DFT results

Si₀.₇Al₀.₂₄B₀.₀₆O₀.₄₄N₀.₉₄ glass by r2SCAN+rVV10 (remark: a learned potential made the glass) -> cv (harmonic, 500 K) 0.982 kJ/(kg K), cv (harmonic, 600 K) 1.05 kJ/(kg K)
non-crystalline Mo₆₃Si₃₇ (at.%) by r²SCAN (remark: a learned potential made the glass) -> DC electrical resistivity at 300 K in the Kubo–Greenwood formalism 166 uOhm cm
Al₂O₃–SiO₂–Y₂O₃ glass (32.1 mol% Al₂O₃, 50.7 mol% SiO₂, 17.2 mol% Y₂O₃) by r²SCAN (remark: a learned potential made the glass) -> ΔEf -3.219 eV atom⁻¹
Si₄₇Te₅₃ glass (at.%) by r²SCAN (remark: a learned potential made the glass) -> static dielectric constant 11.216